Formula & Symmetry & System & Method & Remark & Result \\
\hline
Sn$_2$TiSe$_3$Te$_3$ & P3m1, #156 & - & optB88-vdW & - & density of states within about 0.2 eV of the Fermi level 0.417 states/eV per atom \\
MoReS4 & P-6m2 & - & DFT (PBE) & - & density of states within about 0.2 eV of the Fermi level 0.615 states/eV per atom \\
Ba$_3$Hf$_3$Al$_2$O$_2$ & P$\bar{4}$m2, #115 & - & r²SCAN+rVV10 & - & density of states within about 0.2 eV of the Fermi level 0.470 states/eV per atom \\
Fe$_3$CoTe$_4$ & P$\bar{4}$m2, #115 & +3% biaxial strain in the (001) plane, other dimensions held & DFT-LDA & doubtful & density of states within about 0.2 eV of the Fermi level 0.640 states/eV per atom; spin polarisation near the Fermi level 6.18 %; largest spin moment on one atom 2.595 μB \\
Ni$_3$Au$_3$Sn$_2$ & R3m, #160 & at 20 GPa & vdW-DF-C09 & - & density of states within about 0.2 eV of the Fermi level 0.439 states/eV per atom \\
ZrTiSi$_4$ & F222, #22 & +1.6% biaxial strain in the (010) plane & r2SCAN meta-GGA & - & density of states within about 0.2 eV of the Fermi level 0.338 states/eV per atom; energy relative to the unstrained cell 9.675 meV/atom; mean in-plane stress, positive in tension 6.183 GPa \\
AgLi5AlSn & R3m & - & DFT (PBEsol) & - & density of states within about 0.2 eV of the Fermi level 0.326 states/eV per atom \\
Pt$_2$BeGa & Fm$\bar{3}$m, #225 & - & WC & - & density of states within about 0.2 eV of the Fermi level 0.456 states/eV per atom; mean Fermi velocity 7.300 10⁵ m/s \\